According to DFT-r2SCAN, Ca2YSnN [P4/mmm] has a number of 2p electrons per nitrogen atom in filled states of 4.6 and a centre of gravity of the occupied N 2p states with respect to the Fermi energy of -2.71 eV.
At the r²SCAN+rVV10 level, Ba2SrTe2 [P4/mbm] shows a number of 5p electrons per barium atom in filled states of 6.0, a centre of gravity of the occupied Ba 5p states with respect to the Fermi energy of -14.90 eV, a number of 5s electrons per tellurium atom in filled states of 1.9, a centre of gravity of the occupied Te 5s states with respect to the Fermi energy of -11.93 eV, a number of 5p electrons per tellurium atom in filled states of 5.4 and a centre of gravity of the occupied Te 5p states with respect to the Fermi energy of -3.66 eV.
At the DFT-r2SCAN level, Mg6Au10Zn [P-31m] shows a number of 5d electrons per gold atom in filled states of 9.8, a centre of gravity of the occupied Au 5d states with respect to the Fermi energy of -4.84 eV, a number of 3d electrons per zinc atom in filled states of 10 and a centre of gravity of the occupied Zn 3d states with respect to the Fermi energy of -7.48 eV.
According to r²SCAN+U, Rb4PbNp3O12 [Im-3m] has a number of 6d electrons per neptunium atom in filled states of 1.7, a Np 6d-band center vs. VBM (occupied states) of -3.25 eV, a number of 5f electrons per neptunium atom in filled states of 3.6, a Np 5f-band center vs. VBM (occupied states) of -1.63 eV, a number of 2p electrons per oxygen atom in filled states of 4.6 and an O 2p-band center vs. VBM (occupied states) of -2.26 eV.
According to DFT-r2SCAN, Li2CaZrS4 [P2/m] has a number of 4d electrons per zirconium atom in filled states of 2.6, a number of 3p electrons per sulfur atom in filled states of 5.0 and a S 3p-band center vs. VBM (occupied states) of -1.95 eV.
At the DFT-r2SCAN level, scheelite-type KTcO4 [I4_1/a] shows a number of 3p electrons per potassium atom in filled states of 6.0, a K 3p-band center vs. VBM (occupied states) of -10.18 eV, a number of 4d electrons per technetium atom in filled states of 4.2, a Tc 4d-band center vs. VBM (occupied states) of -3.97 eV, a number of 2p electrons per oxygen atom in filled states of 4.7 and an O 2p-band center vs. VBM (occupied states) of -1.59 eV.
At the r²SCAN+rVV10 level, Tl2Pa3Se8 [C2/m] shows a number of 6s electrons per thallium atom in filled states of 1.9, a Tl 6s-band center vs. VBM (occupied states) of -5.10 eV, a number of 6p electrons per thallium atom in filled states of 0.9, a number of 6d electrons per protactinium atom in filled states of 2.6, a number of 5f electrons per protactinium atom in filled states of 1.6 and a Pa 5f-band center vs. VBM (occupied states) of -1.94 eV.
At the r²SCAN+rVV10 level, CsLuMnS3 [Cmcm] shows a number of 5p electrons per cesium atom in filled states of 6.0, a Cs 5p-band center vs. VBM (occupied states) of -8.04 eV, a number of 5d electrons per lutetium atom in filled states of 2.0, a number of 4f electrons per lutetium atom in filled states of 14, a Lu 4f-band center vs. VBM (occupied states) of -4.11 eV and a number of 3d electrons per manganese atom in filled states of 5.4.
At the r²SCAN+rVV10 level, GaOCl [Pmmn] shows a number of 3p electrons per chlorine atom in filled states of 5.3 and a Cl 3p-band center vs. VBM (occupied states) of -1.35 eV.
According to DFT-r2SCAN, CaYCuSeS2 [Cmcm] has a number of 4d electrons per yttrium atom in filled states of 1.9, a number of 3d electrons per copper atom in filled states of 9.7, a Cu 3d-band center vs. VBM (occupied states) of -2.01 eV, a number of 4p electrons per selenium atom in filled states of 5.0, a Se 4p-band center vs. VBM (occupied states) of -2.99 eV and a number of 3p electrons per sulfur atom in filled states of 5.0.
At the r²SCAN+rVV10 level, NaBiHgCl6 [P-31c] shows a number of 6s electrons per bismuth atom in filled states of 2.0, a Bi 6s-band center vs. VBM (occupied states) of -8.68 eV, a number of 6p electrons per bismuth atom in filled states of 1.8, a number of 5d electrons per mercury atom in filled states of 10, a Hg 5d-band center vs. VBM (occupied states) of -5.11 eV and a number of 3p electrons per chlorine atom in filled states of 5.5.
According to DFT-r2SCAN, Mg2Ir5ZnP2 [P4/mbm] has a number of 5d electrons per iridium atom in filled states of 8.2, a centre of gravity of the occupied Ir 5d states with respect to the Fermi energy of -3.35 eV, a number of 3d electrons per zinc atom in filled states of 9.9, a centre of gravity of the occupied Zn 3d states with respect to the Fermi energy of -7.52 eV, a number of 3p electrons per phosphorus atom in filled states of 3.5 and a centre of gravity of the occupied P 3p states with respect to the Fermi energy of -6.79 eV.
At the DFT-r2SCAN level, Ti2MoGe [P4/mmm] shows a number of 3d electrons per titanium atom in filled states of 2.9, a centre of gravity of the occupied Ti 3d states with respect to the Fermi energy of -1.87 eV, a number of 4d electrons per molybdenum atom in filled states of 5.4, a centre of gravity of the occupied Mo 4d states with respect to the Fermi energy of -2.01 eV, a number of 4s electrons per germanium atom in filled states of 1.4 and a centre of gravity of the occupied Ge 4s states with respect to the Fermi energy of -9.43 eV.
At the r²SCAN+U level, VSbO2 [C2/m] shows a number of 3d electrons per vanadium atom in filled states of 3.2, a centre of gravity of the occupied V 3d states with respect to the Fermi energy of -2.74 eV, a number of 5s electrons per antimony atom in filled states of 1.8, a centre of gravity of the occupied Sb 5s states with respect to the Fermi energy of -8.84 eV, a number of 5p electrons per antimony atom in filled states of 2.4 and a centre of gravity of the occupied Sb 5p states with respect to the Fermi energy of -4.54 eV.
According to r²SCAN+rVV10, La6BiAs3Te2 [C2/m] has a number of 5d electrons per lanthanum atom in filled states of 2.0, a number of 4f electrons per lanthanum atom in filled states of 0.2, a centre of gravity of the occupied La 4f states with respect to the Fermi energy of -2.10 eV, a number of 6s electrons per bismuth atom in filled states of 1.6, a centre of gravity of the occupied Bi 6s states with respect to the Fermi energy of -10.58 eV and a number of 6p electrons per bismuth atom in filled states of 3.7.
At the r²SCAN+rVV10 level, Cs2BeTe2 [Ibam] shows a number of 5p electrons per cesium atom in filled states of 6.0, a Cs 5p-band center vs. VBM (occupied states) of -8.64 eV, a number of 5s electrons per tellurium atom in filled states of 1.7, a Te 5s-band center vs. VBM (occupied states) of -9.96 eV, a number of 5p electrons per tellurium atom in filled states of 4.8 and a Te 5p-band center vs. VBM (occupied states) of -1.34 eV.
According to DFT-r2SCAN, NaBaScSi2O7 [P2_1/m] has a number of 2p electrons per oxygen atom in filled states of 5.2 and an O 2p-band center vs. VBM (occupied states) of -2.17 eV.
According to DFT-r2SCAN, MgNi6Ga6 [Immm] has a number of 3d electrons per nickel atom in filled states of 8.9, a centre of gravity of the occupied Ni 3d states with respect to the Fermi energy of -2.12 eV, a number of 4s electrons per gallium atom in filled states of 1.2, a centre of gravity of the occupied Ga 4s states with respect to the Fermi energy of -6.81 eV, a number of 4p electrons per gallium atom in filled states of 2.4 and a centre of gravity of the occupied Ga 4p states with respect to the Fermi energy of -4.05 eV.
According to DFT-r2SCAN, Na2Tl(CO3)(PO4) [P2_1/m] has a number of 3p electrons per phosphorus atom in filled states of 1.1, a P 3p-band center vs. VBM (occupied states) of -5.53 eV, a number of 2p electrons per oxygen atom in filled states of 4.9 and an O 2p-band center vs. VBM (occupied states) of -3.21 eV.
At the r²SCAN+rVV10 level, C8H16Ba2O14 [P-1] shows a number of 2p electrons per oxygen atom in filled states of 4.9 and an O 2p-band center vs. VBM (occupied states) of -3.11 eV.
According to r²SCAN+rVV10, C6H4CoN4O2 [P212121] has a number of 2p electrons per nitrogen atom in filled states of 3.2, a N 2p-band center vs. VBM (occupied states) of -5.56 eV, a number of 1s electrons per hydrogen atom in filled states of 0.7 and a H 1s-band center vs. VBM (occupied states) of -6.75 eV.
At the r²SCAN+rVV10 level, Co2PdTe6 [P-31m] shows a number of 3d electrons per cobalt atom in filled states of 8.0, a centre of gravity of the occupied Co 3d states with respect to the Fermi energy of -1.69 eV, a number of 4d electrons per palladium atom in filled states of 9.1, a centre of gravity of the occupied Pd 4d states with respect to the Fermi energy of -3.78 eV, a number of 5s electrons per tellurium atom in filled states of 1.9 and a centre of gravity of the occupied Te 5s states with respect to the Fermi energy of -11.58 eV.
At the DFT-r2SCAN level, La3Ge2Cl [Immm] shows a number of 5d electrons per lanthanum atom in filled states of 1.9, a centre of gravity of the occupied La 5d states with respect to the Fermi energy of -1.85 eV, a number of 4f electrons per lanthanum atom in filled states of 0.1, a centre of gravity of the occupied La 4f states with respect to the Fermi energy of -1.21 eV, a number of 4s electrons per germanium atom in filled states of 1.4 and a centre of gravity of the occupied Ge 4s states with respect to the Fermi energy of -7.31 eV.
According to DFT-r2SCAN, ZrNiCuIn [F-43m] has a number of 5s electrons per indium atom in filled states of 1.2, a centre of gravity of the occupied In 5s states with respect to the Fermi energy of -6.66 eV, a number of 5p electrons per indium atom in filled states of 2.7 and a centre of gravity of the occupied In 5p states with respect to the Fermi energy of -3.06 eV.